First-principles data

Task: estimate the DFT (PBEsol) result for a (110) slab of Ba$_{2}$SeTe in P4/mmm (6.8 Å thick).
Answer: ionization potential 4.35 eV

Q: What does HSE06 hybrid DFT give for a (001) slab of YMoN$_{3}$ in C2/c (11.5 Å thick) (remark: doubtful: it includes the strain energy of another functional's geometry)?
A: The surface energy is 1.51 J/m².

Q: What does optB88-vdW give for Ca$_{5}$Ir$_{3}$S$_{12}$ in P$\bar{6}$2m?
A: The density of states within about 0.4 eV of the Fermi level is 0.614 states/eV per atom.

Q: What does r2SCAN meta-GGA give for a neutral Al antisite on the Y site (next to 5 Ag, 3 Al and 6 Y) in Y$_{3}$Ag$_{2}$Al in P$\bar{3}$m1 (36-atom cell, chemical potentials of the pure elements)?
A: The formation energy is 0.75 eV.

Q: What does vdW-DF-cx give for a neutral H interstitial in Sr3PdGa3 in P-1 (28-atom cell)?
A: The density of states within about 0.4 eV of the Fermi level is 0.680 states/eV per atom.

Task: estimate the HSE06 hybrid DFT result for Zn substituting for Sc in YScPd in P31m (1 out of 9).
Answer: density of states within about 0.4 eV of the Fermi level 0.760 states/eV per atom

Task: estimate the HSE06 hybrid DFT result for Bi substituting for Ca in Ca2CuO3 in Immm (1 in 10).
Answer: density of states within about 0.4 eV of the Fermi level 0.132 states/eV per atom

Q: What does r2SCAN meta-GGA give for a neutral vacant Cu site (site 4 of 4) in AuCu$_{7}$Sn$_{8}$ in P$\bar{3}$m1 (calculated in a cell of 48 atoms)?
A: The density of states within about 0.4 eV of the Fermi level is 0.325 states/eV per atom.

Q: What does r2SCAN meta-GGA give for Sn substituting for In in Sc3AuIn2 in P4/mmm (1 in 8)?
A: The lattice constant a is 3.356 Å, the lattice constant c is 11.40 Å, the mean distance from the doped site to its 14 nearest neighbours is 3.290 Å and the change in volume per atom is 0.071 %.

Q: What does rigid-ion Morse (force field) give for Ba$_{3}$Sr$_{2}$CaO$_{6}$ in P$\bar{6}$2m?
A: The bulk modulus is 67 GPa.

Task: estimate the r2SCAN meta-GGA result for a (111)-oriented slab of CeO$_{2}$ (around 9 angstroms thick, outermost oxygen swapped out for selenium).
Answer: electron affinity 6.50 eV

Q: What does r2SCAN meta-GGA give for a neutral Hf antisite on the Ga site in Hf$_{3}$Ti$_{7}$Ga$_{3}$Sb$_{3}$ in P$\bar{6}$2m (32-atom cell, chemical potentials of the pure elements)?
A: The formation energy is 2.59 eV.

Task: estimate the r2SCAN meta-GGA result for Pd substituting for Ni (next to 2 Au and 10 Ni) in Ni$_{8}$Au in I4/mmm (x_Pd = 6.25%).
Answer: lattice constant a 7.638 Å, lattice constant c 3.594 Å, mean distance from the doped site to its 12 nearest neighbours 2.596 Å and change in volume per atom 2.735 %

Q: What does DFT (PBEsol) give for C substituting for N (next to 3 Mg and 3 Mo) in MgZnMo$_{2}$N$_{4}$ in P$\bar{3}$m1 (1 out of 16)?
A: The substitution energy is 2.61 eV.

Q: What does HSE06+D3(BJ) give for a two-dimensional (2D) nanosheet of AgCuS$_{6}$ in C2/m (2 monolayers)?
A: The density of states within about 0.2 eV of the Fermi level is 0.268 states/eV per atom.

Q: What does HSE06 hybrid DFT give for As substituting for S (site 2 of 2) in MgCu$_{2}$SiS$_{3}$Se in Cm (1 out of 12)?
A: The calculated widest gap near the Fermi level is 2.038 eV and the calculated gap between filled and empty levels is 0.000 eV.

Task: estimate the HSE06 hybrid DFT result for a (10$\bar{1}$0)-oriented slab of Y$_{3}$CuAl$_{5}$ (≈12-Å-thick layer, indices in the ordered crystal's lattice basis).
Answer: work function 3.43 eV

Task: estimate the r2SCAN meta-GGA result for a (101) slab of Cu$_{2}$ZrF$_{8}$ in I422 (14.1 Å thick).
Answer: net magnetic moment 0.18 μB per atom

Task: estimate the DFT (PBEsol) result for AgInSTe in Cc (remark: without LO-TO splitting).
Answer: highest zone-center phonon frequency 288 cm⁻¹

Q: What does r2SCAN+D3(BJ)-ATM give for the neutral Hf self-interstitial in Hf$_{2}$Sn$_{2}$S$_{5}$Se$_{3}$ in P3m1 (48-atom cell, chemical potentials of the pure elements) (remark: doubtful)?
A: The formation energy is -1.11 eV.

Task: estimate the r2SCAN50 result for P substituting for Sb (site 2 of 2) in hexagonal GeSb4Te7 in P-3m1 (1 in 12).
Answer: calculated widest gap near the Fermi level 1.839 eV and calculated gap between filled and empty levels 1.839 eV
Experimentally, GeSb4Te7 (amorphous) has an optical gap of 0.5 eV (film, optical transmission).

Q: What does r2SCAN meta-GGA give for Fe substituting for vanadium in VP$_{2}$O$_{7}$ in C2/c (1 out of 4)?
A: The net spin moment of the cell is 7 μB and the largest spin moment on one atom is 3.859 μB.

Task: estimate the rVV10 result for As substituting for S (site 4 of 4) in VSn$_{3}$S$_{4}$Te$_{4}$ in P3m1 (1 out of 12).
Answer: lattice constant a 3.841 Å, lattice constant c 25.20 Å, mean distance from the doped site to its 3 nearest neighbours 2.775 Å and change in volume per atom -0.696 %

Q: What does DFT (PBEsol) give for Hf substituting for In in zinc-blende InAs in F-43m (1 in 27) (remark: doubtful)?
A: The substitution energy is 0.20 eV.